First-principles data

Crystal & Case & Method & Shortest bond from adsorbate Ru to surface Ru [Å] & Shortest bond from adsorbate O to surface Ru [Å] & Shortest bond from adsorbate C to surface Ru [Å] & Longest C-C bond length within the adsorbate [Å] & Ru-O bond length within the adsorbate [Å] & Longest C-O bond length within the adsorbate [Å] \\
\hline
Ru(acac) adsorbed on Ru(10-15) & acac: acetylacetonate & rev-vdW-DF2 & 2.49 & 1.96 & 2.24 & 1.51 & 2.12 & 1.35 \\